Crystal; Space group; System; Method; Result; experiment
ZrNb5N6; No. 155; under 3 GPa; DFT-r2SCAN; density of electronic states g(E) within roughly 0.4 eV on either side of the Fermi level 0.277 states/eV per atom; -
NbMnSi; P-62m; -; DFT-PBE; "density of electronic states g(E) within roughly 0.2 eV on either side of the Fermi level 0.659 states/eV per atom; spin polarization around the Fermi energy 41.59 %; maximum site-projected spin moment 0.695 μB"; -
Cs2LiLaI6; No. 225; -; DFT-PBE; V/N 46.8 A^3/atom; -
AgIn5S8; No. 216; under biaxial strain of -1% in the (001) plane; DFT-PBEsol; "density ρ 4.967 g/cc; average nearest-neighbor distance 2.505 Å; shortest S nearest-neighbour distance 2.457 Å; first-shell S bond distance (max.) 2.702 Å; (001) out-of-plane strain 1.504 %"; unstrained AgIn5S8 (spinel, Fd-3m): density 4.85 g/cm³ (directly measured, not X-ray)